formula; system; method; remark; isotropic HFCC of ⁶⁷Zn [MHz]; ⁶⁷Zn hyperfine principal value (smallest in magnitude) [MHz]; ⁶⁷Zn hyperfine coupling Ayy (intermediate-magnitude principal value) [MHz]; principal ⁶⁷Zn hyperfine coupling constant of largest magnitude [MHz]
low-density amorphous InGaZnO₄ (4.75 g/cm³); "Zn atom (neighbours O at 1.88, 1.91 and 1.95 Å; nearest metal Ga at 2.97 Å; 4.56 Å from the defect) at an O vacancy (charge +1; the missing O was bonded to 1 In, 2 Ga and 1 Zn; nearest metals Ga at 1.9 Å, Ga at 2.1 Å, In at 2.3 Å, Zn at 2.5 Å and Ga at 2.9 Å)"; DFT (r2SCAN); "not checked against measurements; a learned potential made the glass; the isotropic part lacks core polarization; this form is never the stable one in HSE06"; 30.2; 29.2; 30.0; 31.3